Zr₂Co₂Sn in Cmmm, orthorhombic by DFT (LDA) → density of states within about 0.2 eV of the Fermi level 0.850 states/eV per atom
Ca₂RuRh₃Si₄ in P4̄m2, tetragonal by DFT-HSE06 → density of states within about 0.4 eV of the Fermi level 0.291 states/eV per atom
In₆P₄AsSb in C2, monoclinic, neutral P vacancy (site 4 of 4), 36-atom simulation cell by HSE12s (remark: doubtful) → net spin moment of the cell 1 μB
ZnTe in F-43m, (110) surface, 12.8 Å film by DFT (LDA) → surface energy 0.4 J/m2; vs experiment: surface energy 0.56 J/m² ((110) face, fracture energy, fracture experiments)
Na4InBr5 in I4/m, (100) surface, 14.4 Å film by DFT-r2SCAN → surface energy 0.2 J/m2
Rb₂K₂BeAs₂(112̄0) in R3̄m, rhombohedral, film 5.7 angstroms in thickness by DFT-HSE06 → electron affinity 1.2 eV
ordered Ga₀.₂In₀.₈P₀.₄Sb₀.₆ in Cm, monoclinic by DFT-PBEsol → volume 30 Å³/atom
V₂CrS₆ in C2/m, monoclinic, free-standing 2D crystal, thickness 1 layer by HSE06+D3(BJ) → net moment 0.5 μB/atom
AlSi₆CGe₆ in P1, triclinic, far configuration by PET-OMAD-S (machine-learned potential) → interaction energy of the pair (negative for attraction) 0.145 eV
HfPtPdCu in I4̄m2, tetragonal by r2SCAN+SOC → volume 15 Å³/atom
ZnV₂O₆ in C2, monoclinic, Te atom occupying a vanadium lattice site, substituted fraction x = 1/8 by mTASK → net spin moment of the cell 1 μB, largest spin moment on one atom 0.179 μB
BaAl₂S₂Se₂ in Cccm, orthorhombic by DFT-PBEsol → calculated widest gap near the Fermi level 3.252 eV, calculated gap between filled and empty levels 3.252 eV
ordered Mg₀.₂Hg₀.₄Zn₀.₄Te in R3m, rhombohedral by r2SCAN+SOC (remark: doubtful: it includes the strain energy of another functional's geometry) → energy of formation -0.5 eV/atom
ordered CdSe₀.₈Te₀.₂(100) in I4̄, tetragonal, film 4.9 angstroms in thickness by DFT-r2SCAN → electron affinity 4.1 eV
AgGaSeS in Pc, monoclinic by PBEsol+D3 → hole mass (harmonic mean over directions) 0.282 m_e
Ca₂AgSi₃ in Fmmm, orthorhombic by r2SCAN-L → density of states within about 0.4 eV of the Fermi level 0.205 states/eV per atom